Simulation summary

r2SCAN with independent particles and HSE06's gap, where absorption reaches 1 per μm run on monoclinic LiMg4GaP4 in C2/m, gap: HSE06, wavelength: 589, thickness: 500 (remark: 0.92 eV above the gap) finished: threshold energy hν for an absorption coefficient of 1 per micron = 2.24 eV
DFT-r2SCAN run on monoclinic Rb2ZnGeO4 in Pc finished: magnetization M = 0.0 μ_B/atom
r2SCAN+rVV10 run on orthorhombic KLi5Se3 in Amm2 finished: calculated smallest direct band-gap energy Eg,dir = 3.36 eV
r2SCAN with spin-orbit coupling run on PbGa2O4 in Ama2 finished: r2SCAN spin splitting at the valence band maximum = 11 meV, r2SCAN Rashba coefficient αR at the valence band maximum = 0.11 eV Å, fraction of the valence-band-edge spin texture along a single axis (r2SCAN) = 63 %, overall single-axis fraction of the VBM spin texture (r2SCAN) = 63 %, conduction-band-edge spin splitting calculated with r²SCAN = 244 meV
r2SCAN+rVV10 run on Lu2Te in R-3m finished: mean atomic volume = 29 Å³/atom
r2SCAN+U run on monoclinic Co2V2O7 (cobalt(II) pyrovanadate) in P21/c finished: largest site-resolved magnetic moment = 2.59 μB, magnetisation μ0M = 0.00 T, energy of the lowest non-ferromagnetic order relative to the ferromagnetic state = -3 meV per magnetic atom
r2SCAN+U run on cubic In3Cr5O12 in I213 finished: ρ_calc = 5.95 g/cm³, energy above the lowest-energy combination of other phases = 63 meV/atom
DFT-r2SCAN run on trigonal LuYCu2Sn2 in P3m1 finished: mean atomic volume = 21 Å³/atom